DFT results

HSE06 on r2SCAN+rVV10 geometries run on polar Pca2₁ phase of Hf₀.₅Zr₀.₅O₂ with 3.12 cat.% Ba and compensating vacancies on 1.56% of O sites, 0 GPa, Zr₁₆Hf₁₅BaO₆₃ quasirandom supercell, single configuration (remark: not checked against measurements) finished: theoretical band gap (counting any defect levels) = 5.40 eV
RPBE on rescaled r2SCAN geometries run on cubic Au [Fm-3m, #225], isolated [100] wire in vacuum, 1.32 nm in diameter,, 32 atoms/cell, 300 K, I ∥ wire axis (remark: not checked against measurements) finished: ballistic Landauer conductance = 13.7 G₀, Sharvin conductance per unit area = 0.753 ×10¹⁵ S/m², ballistic conductance per unit area relative to bulk = 0.898, CRTA conductivity divided by the bulk value at identical τ = 0.705
HSE06 run on monoclinic HfO₂, Ni replacing Hf, charge +2, spin 1, about C1 symmetry, nucleus: Ni with 6 O at 1.84 to 2.01 Å, part of the defect, 1.94 Å from the atom with the most spin (remark: not checked against measurements; a lower, rearranged state exists) finished: nickel-61 quadrupolar coupling constant CQ = 14.9 MHz, nuclear quadrupole coupling asymmetry η = 0.77
ωB97M-V//PBE0-D3(BJ) run on gaseous WBr5, N₂ bath gas at 100 Pa, reactant at 10 Pa (remark: not checked against measurements; spin-orbit coupling is treated only roughly; a ground state's spin is unsure) finished: log10 of the fraction of formula units in monomeric form at equilibrium at 100 °C = 0.0, log10 of the fraction of formula units in monomeric form at equilibrium at 200 °C = 0.0, log10 of the fraction of formula units in monomeric form at equilibrium at 300 °C = 0.0, log10 of the fraction of formula units in monomeric form at equilibrium at 400 °C = 0.0